Q: What does r2SCAN meta-GGA give for SnBi₂S₅ in Pbam (remark: the crystal is unstable)?
A: The −ΔE_rxn for O₂ uptake is 4.67 eV per molecule.

Q: What does r²SCAN+rVV10 give for AuK₂Sb in Cmcm?
A: The −ΔE_rxn for O₂ uptake is 6.01 eV per molecule and the gravimetric O₂ uptake in the first step is 4.0 %.

Q: What does r2SCAN meta-GGA give for HgAcRbTe₃ in Cmcm?
A: The −ΔE_rxn for O₂ uptake is 6.61 eV per molecule and the gravimetric O₂ uptake in the first step is 0.5 %.

Q: What does r2SCAN meta-GGA give for CuCsSe₄ in P2₁ (remark: the crystal is unstable)?
A: The −ΔE_rxn for O₂ uptake is 2.81 eV per molecule.

Task: estimate the r²SCAN+rVV10 result for Pt₂CsSe₃ in R3̄m.
Answer: −ΔE_rxn for O₂ uptake 2.95 eV per molecule and gravimetric O₂ uptake in the first step 4.2 %

Q: What does r²SCAN+rVV10 give for Rb2As3 in Fmmm?
A: The −ΔE_rxn for O₂ uptake is 5.96 eV per molecule and the gravimetric O₂ uptake in the first step is 4.5 %.

Task: estimate the r²SCAN+rVV10 result for CdCN₂ in R3̄m.
Answer: −ΔE_rxn for O₂ uptake 5.02 eV per molecule and gravimetric O₂ uptake in the first step 31.5 %

Task: estimate the r²SCAN+rVV10 result for KAs₂Te in Pnma (remark: the crystal is unstable).
Answer: −ΔE_rxn for O₂ uptake 4.98 eV per molecule

Q: What does r²SCAN+rVV10 give for SnHg₂S₄ in I4̄ (remark: the crystal is unstable)?
A: The −ΔE_rxn for O₂ uptake is 4.66 eV per molecule.

Task: estimate the r2SCAN meta-GGA result for Cs₃N₃Te in Cm (remark: the crystal is unstable).
Answer: −ΔE_rxn for O₂ uptake 5.37 eV per molecule

Task: estimate the r²SCAN+rVV10 result for AgSbP2Se6 in P-31c.
Answer: −ΔE_rxn for O₂ uptake 5.73 eV per molecule and gravimetric O₂ uptake in the first step 10.2 %

Task: estimate the r2SCAN meta-GGA result for CuP₂ in P2₁/c.
Answer: −ΔE_rxn for O₂ uptake 5.76 eV per molecule and gravimetric O₂ uptake in the first step 47.8 %

Task: estimate the r²SCAN+rVV10 result for Sr₃Ge₂As₄ in C2/c (remark: the crystal is unstable).
Answer: −ΔE_rxn for O₂ uptake 7.10 eV per molecule

Q: What does r²SCAN+rVV10 give for Rb₂TeSe₄ in Cmcm?
A: The −ΔE_rxn for O₂ uptake is 3.27 eV per molecule and the gravimetric O₂ uptake in the first step is 6.5 %.

Q: What does r²SCAN+rVV10 give for IrPS in P2₁3 (remark: the crystal is unstable)?
A: The −ΔE_rxn for O₂ uptake is 4.62 eV per molecule.

Task: estimate the r²SCAN+rVV10 result for CdZn2Se3 in Cmc21.
Answer: −ΔE_rxn for O₂ uptake 3.37 eV per molecule and gravimetric O₂ uptake in the first step 6.7 %